## PbS$_{8}$SnW$_{2}$ (P1, #1)
optB88-vdW results
remark: doubtful: it includes the strain energy of another functional's geometry
ΔE$_{f}$: -0.4 eV per atom